Calculations on Ru_Si in orthorhombic SiSe₂ in Ibam, #72 (1 out of 12) with SevenNet-l3i5 (machine-learned potential) (remark: doubtful: it includes the strain energy of another functional's geometry) yield a substitution energy of 1.6 eV.
With SOGGA11, we obtain for Mo-site vanadium (next to 2 S and 4 Te) in TiMo₃S₂Te₆ in Pm, #6 (1 out of 6) (remark: doubtful: it includes the strain energy of another functional's geometry) a substitution energy of -0.3 eV.
With LDA, we obtain for Ge substituting for Si (site 2 of 4) in Pd3NiSi4 in Pm (1 in 16) (remark: doubtful: it includes the strain energy of another functional's geometry) a substitution energy of 0.4 eV.
Calculations on W_Hf (next to 6 C) in HfZrCN in P3m1, #156 (1 out of 8) with GGA-PBEsol yield a substitution energy of 1.3 eV.
Calculations on Ti_Sc (site 1 of 3) in Sc₂S₃ in R3̄, #148 (1 out of 12) with MACE-MPA-0 (machine-learned potential) yield a substitution energy of 1.5 eV.
With r²SCAN, we obtain for Pb_Ag in Ba₄Ag₂Ga in R3̄m, #166 (1 out of 8) a substitution energy of -0.9 eV.
With r²SCAN, we obtain for As_S (site 1 of 2) in CdS in Pmmn, #59 (1 out of 12) a substitution energy of 2.4 eV.
With optPBE-vdW, we obtain for Cd substituting for Sb in AuSbS2 in P-1 (1 in 8) (remark: doubtful: it includes the strain energy of another functional's geometry) a substitution energy of 0.6 eV.
With PET-OMAD-S (machine-learned potential), we obtain for Ru substituting for Rh in Sr5RhAg2 in P-1 (1 in 4) a substitution energy of 1.8 eV.
With PET-OMat-S (machine-learned potential), we obtain for Mo_Nb (site 1 of 5) in Nb₁₄VPt in P4/mmm, #123 (1 out of 28) a substitution energy of -0.2 eV.
With HSE, we obtain for Hf_Zr in ZrNi₄P₂ in P4₂/mnm, #136 (1 out of 4) a substitution energy of 0.3 eV.
With r²SCAN+SOC, we obtain for W_Sc in Sc₃RuGa₃Ge₂ in P31m, #157 (1 out of 9) a substitution energy of 3.7 eV.